- SrRhZnIn(11-20) slab (R3m, No. 160), 8.8 Å film: r²SCAN work function Φ 3.44 eV
- CoCu2Al(010) slab (C2/m, No. 12), 6.7 Å film: r²SCAN work function Φ 4.22 eV
- BaCu4P2(110) slab (C2/m, No. 12), 7.6 Å film: HSEsol+SOC work function Φ 4.64 eV
- MnO2, thin film exposing the (001) face, about 10 Å thick, with Se for the outermost O: PBEsol work function Φ 5.32 eV
- Ta3W2Mo(010) slab (Cmmm, No. 65), 6.8 Å film: r²SCAN work function Φ 4.79 eV
- HfNb2VC4(100) slab (I4/mmm, No. 139), 11.1 Å film: rev-vdW-DF2 work function Φ 4.06 eV
- Co3PtNi2 (P3m1), (11-20) surface, 5.1 Å film: HSEsol (remark: doubtful: the run may have ended in a false, metastable or unconverged electronic or spin state) work function Φ 4.44 eV
- Fe3Si4(001) slab (C2/m, No. 12), 4.4 Å film: PBEsol work function Φ 4.48 eV
- LaY4Se5 (R-3m), (11-20) surface, 4.0 Å film: PBEsol work function Φ 2.97 eV
- Y8IrZn2 (C2/m), (110) surface, 4.8 Å film: N12 work function Φ 2.66 eV
- TaIr (P4/mmm), (110) surface, 4.0 Å film: PBEsol work function Φ 4.45 eV
- PdCu3, thin film exposing the (100) face, about 7 Å thick, with Cd for the outermost Cu: HSE06 work function Φ 3.91 eV
- Ba2ZnSn(110) slab (Fm-3m, No. 225), 8.7 Å film: LDA (remark: doubtful) work function Φ 3.06 eV
- Ti3TaAl2C2(11-20) slab (P3m1, No. 156), 4.6 Å film: optB88-vdW work function Φ 3.86 eV
- GaAl5(11-20) slab (P-6m2, No. 187), 4.3 Å film: HISS+SOC (remark: doubtful) work function Φ 4.29 eV
- HfCuSi2(100) slab (P4/nmm, No. 129), 5.5 Å film: HSE06 work function Φ 4.38 eV
- Ni3AuBi8(0001) slab (R-3, No. 148), 11.2 Å film: WC (remark: doubtful: the cells may differ in a second way, such as a distortion that only some of them made, so their differences needn't come from the stated change) work function Φ 3.99 eV
- Ca2ScO3 (Immm), (001) surface, 4.9 Å film: HSE06 work function Φ 3.08 eV
- TiMnS4 (P2/m, No. 10), free-standing 2D crystal, 1 layer: BEEF-vdW work function Φ 6.05 eV
- alpha-RuI3 (R-3, No. 148), free-standing 2D crystal, 2 layers: LDA work function Φ 5.47 eV
- YTe2, (100) film, about 11 Å thick, with Se for the outermost Te: r²SCAN work function Φ 5.85 eV
- Sc6PtTe2(10-10) slab (P-62m, No. 189), 13.4 Å film: r²SCAN work function Φ 3.34 eV
- Pd4Ag3Ga(100) slab (I4/mmm, No. 139), 6.2 Å film: r²SCAN work function Φ 4.72 eV
- In6GaSn2(100) slab (C2/m, No. 12), 6.2 Å film: optB88-vdW work function Φ 4.30 eV
- Fe3CoPt4(110) slab (P4/mmm, No. 123), 5.7 Å film: r²SCAN work function Φ 4.91 eV
- La5Cu4Zn(101) slab (P4/mmm, No. 123), 10.6 Å film: HSE06 work function Φ 2.99 eV
- MgAuBiTe3 (P21/m), (100) surface, 8.4 Å film: HSE06 (remark: doubtful: the smearing may have much effect on the result) work function Φ 3.93 eV
- Cu2SnTe3(010) slab (Imm2, No. 44), 12.9 Å film: r2SCAN+SOC work function Φ 4.52 eV
- ZrRuRhGa (F-43m), (110) surface, 11.0 Å film: r2SCAN+SOC work function Φ 4.15 eV
- Y3Pt2PdIn2Sn (Amm2), (010) surface, 6.6 Å film: PBEsol work function Φ 3.48 eV
- WIr8(001) slab (I4/mmm, No. 139), 5.8 Å film: r2SCAN+SOC work function Φ 5.28 eV
- Ta2Ge (Pnma), (100) surface, 13.6 Å film: HSEsol work function Φ 3.59 eV